Simulation summary

Task: estimate the AM05 result for rock-salt scandium nitride (+3% [001] uniaxial strain).
Answer: ΔE vs. the undeformed cell 10.36 meV per atom and tension-positive uniaxial stress 9.467 GPa

Q: What does PET-OMAD-S (machine-learned potential) give for B2 NiAl (space group Pm-3m) (+2% uniaxial strain along [111], other dimensions held)?
A: The ΔE vs. the undeformed cell is 4.174 meV per atom and the tension-positive uniaxial stress is 5.527 GPa.

Q: What does PET-OMat-S (machine-learned potential) give for Ru$_{4}$Mo (space group P$\bar{6}$m2) (-1% isotropic strain within the (0001) plane)?
A: The ΔE vs. the undeformed cell is 4.825 meV per atom and the average in-plane stress (tensile positive) is -5.719 GPa.

Task: estimate the PET-OMat-S (machine-learned potential) result for NiCeLaO$_{4}$ (space group I4mm) (+1.5% isotropic strain within the (001) plane) (remark: doubtful: it relaxed to a cell whose proportions differ from the given one's by over 8%).
Answer: ΔE vs. the undeformed cell 3.636 meV per atom and average in-plane stress (tensile positive) 2.853 GPa

Q: What does rigid-ion Morse (force field) give for TiSi$_{2}$O$_{6}$ (space group C222) (-1% [100] uniaxial strain)?
A: The ΔE vs. the undeformed cell is 0.546 meV per atom and the tension-positive uniaxial stress is -1.125 GPa.

Task: estimate the SevenNet-0+D3(BJ) (machine-learned potential) result for AlGaPSb (space group I2$_{1}$2$_{1}$2$_{1}$) (+1.8% shear, axes [100] and [001]).
Answer: ΔE vs. the undeformed cell 0.625 meV per atom and shear stress τ 0.463 GPa

Q: What does PET-OMAD-S (machine-learned potential) give for a free-standing 2D crystal of BiLiBr$_{4}$ (biaxial strain ε$_{∥}$ = +0.5%)?
A: The ΔE vs. the undeformed cell is 0.166 meV per atom and the avg. in-plane σ$_{2D}$ (tension > 0) is 0.112 N/m.

Task: estimate the CHGNet 0.3.0 (machine-learned potential) result for NbHf$_{5}$C$_{3}$N$_{3}$ (space group P3m1) (+1% biaxial strain in (0001), no Poisson relaxation).
Answer: ΔE vs. the undeformed cell 4.663 meV per atom and average in-plane stress (tensile positive) 6.064 GPa

Task: estimate the PET-OMat-S+D3(BJ) (machine-learned potential) result for 2H-WSSe (+5.4% shear, axes [0001] and [11$\bar{2}$0]).
Answer: ΔE vs. the undeformed cell 2.345 meV per atom and shear stress τ 0.658 GPa

Q: What does PBE+D3(BJ) give for H$_{4}$MgZnO$_{4}$ (space group C2/m) (-0.75% [010] uniaxial strain)?
A: The ΔE vs. the undeformed cell is 0.192 meV per atom and the tension-positive uniaxial stress is -1.018 GPa.

Task: estimate the PET-MAD-S 1.6 (machine-learned potential) result for PdAuSn8 (space group C222) (-1.6% biaxial strain in the (010) plane).
Answer: ΔE vs. the undeformed cell 3.387 meV per atom and average in-plane stress (tensile positive) -1.403 GPa

Task: estimate the GGA-PBEsol result for Sn$_{4}$Pb$_{2}$S$_{3}$Se$_{3}$ (space group P2/m) (+1.6% isotropic strain within the (001) plane).
Answer: ΔE vs. the undeformed cell 3.148 meV per atom and average in-plane stress (tensile positive) 1.240 GPa

Task: estimate the GGA-PBEsol result for PbTiBa$_{2}$O$_{6}$ (space group Fm$\bar{3}$m) (-3.6% biaxial strain in (001), no Poisson relaxation).
Answer: ΔE vs. the undeformed cell 47.34 meV per atom and average in-plane stress (tensile positive) -16.12 GPa

Task: estimate the PET-MAD-S 1.6 (machine-learned potential) result for magnesium aluminate (space group R3m) (-1% isotropic strain within the (0001) plane).
Answer: ΔE vs. the undeformed cell 2.654 meV per atom and average in-plane stress (tensile positive) -4.600 GPa

Q: What does PET-OMAD-S (machine-learned potential) give for GeSiN$_{2}$O (space group Cm) (+2.4% [001] uniaxial strain)?
A: The ΔE vs. the undeformed cell is 5.881 meV per atom and the tension-positive uniaxial stress is 6.207 GPa.

Task: estimate the GFN1-xTB (tight binding) result for brookite titanium dioxide (+5.4% shear, axes [010] and [001]).
Answer: ΔE vs. the undeformed cell 5.419 meV per atom and shear stress τ 3.345 GPa